Simulation summary

NiSe₇Ta₂ (C2/m), r²SCAN meta-GGA geometry, axes labelled c, a, b from longest to shortest; r2SCAN with spin–orbit coupling + Boltzmann transport with a constant relaxation time (remark: the same calculation in r2SCAN missed its lab check on Hall coefficients for a constant mean free path; without dispersion, so weakly bound layers or chains may lie too far apart; its Fermi surface is small, so slight doping could change this greatly; so anisotropic that a polycrystal's value can lie far from the mean); direction-averaged ordinary low-field Hall coefficient RH at 295 K (negative for electrons): 52.9 ×10⁻¹⁰ m³/C
Li2Sn5 (P4/mbm), r2SCAN structure; LAK + Boltzmann transport with a constant relaxation time (remark: the same calculation in r2SCAN missed its lab check on Hall coefficients for a constant mean free path; a component's sign depends on the scattering that is assumed); ordinary RH at 295 K (H ∥ a, low-field limit, negative if electron-like): 0.410 ×10⁻¹⁰ m³/C; normal Hall coefficient at 295 K in a weak magnetic field parallel to c (negative for n-type conduction): 0.350 ×10⁻¹⁰ m³/C; direction-averaged ordinary low-field Hall coefficient RH at 295 K (negative for electrons): 0.390 ×10⁻¹⁰ m³/C
tantalum trisulphide (TaS₃) (C2/m), crystal structure from r²SCAN, cell edges b, c, a in order of increasing length; PBEsol + Boltzmann transport with a constant relaxation time (remark: the same calculation in r2SCAN missed its lab check on Hall coefficients for a constant mean free path; without dispersion, so weakly bound layers or chains may lie too far apart; the mean Hall coefficient's sign depends on the scattering that is assumed; may not be converged; so anisotropic that a polycrystal's value can lie far from the mean; numerically unsure, as it hardly conducts in one direction); direction-averaged ordinary low-field Hall coefficient RH at 295 K (negative for electrons): 6.80 ×10⁻¹⁰ m³/C
VP2 (C2/m), r2SCAN structure, axes b < c < a; LAK + Boltzmann transport with a constant relaxation time (remark: the same calculation in r2SCAN missed its lab check on Hall coefficients for a constant mean free path; a component's sign depends on the scattering that is assumed); direction-averaged ordinary low-field Hall coefficient RH at 295 K (negative for electrons): -62.0 ×10⁻¹⁰ m³/C
LuPdGe (Imm2), r2SCAN structure, axes a < c < b; r2SCAN + Boltzmann transport with a constant relaxation time (remark: this method missed its lab check on Hall coefficients for a constant mean free path; so anisotropic that a polycrystal's value can lie far from the mean); ordinary RH at 295 K (H ∥ a, low-field limit, negative if electron-like): 4.95 ×10⁻¹⁰ m³/C; ordinary RH (B ∥ b, B → 0, 295 K): 13.8 ×10⁻¹⁰ m³/C; normal Hall coefficient at 295 K in a weak magnetic field parallel to c (negative for n-type conduction): 8.11 ×10⁻¹⁰ m³/C; direction-averaged ordinary low-field Hall coefficient RH at 295 K (negative for electrons): 8.95 ×10⁻¹⁰ m³/C
Ge₄La₃Rh₄ (Immm), crystal structure from r²SCAN, cell edges a, b, c in order of increasing length; HSE06 + Boltzmann transport with a constant relaxation time (remark: the same calculation in r2SCAN missed its lab check on Hall coefficients for a constant mean free path; so anisotropic that a polycrystal's value can lie far from the mean); ordinary RH at 295 K (H ∥ a, low-field limit, negative if electron-like): 14.0 ×10⁻¹⁰ m³/C; ordinary RH (B ∥ b, B → 0, 295 K): -1.73 ×10⁻¹⁰ m³/C; normal Hall coefficient at 295 K in a weak magnetic field parallel to c (negative for n-type conduction): -2.96 ×10⁻¹⁰ m³/C; direction-averaged ordinary low-field Hall coefficient RH at 295 K (negative for electrons): 3.09 ×10⁻¹⁰ m³/C